DFT results

At the DFT-PBEsol level, a lone Mg ad-atom on Mo(211) (remark: the same calculation in r2SCAN+rVV10 missed its lab check on barriers) shows an E_a for hopping along the fast-diffusion direction of 0.219 eV and an activation energy for adatom hopping in the second easiest direction of 1.154 eV.

At the r2SCAN+rVV10 level, an isolated Zr atom on a single MoSe2 layer (remark: this method missed its lab check on barriers; the adatom is metastable, as it's lower once it enters or rearranges the surface) shows an E_a for hopping along the fast-diffusion direction of 0.529 eV.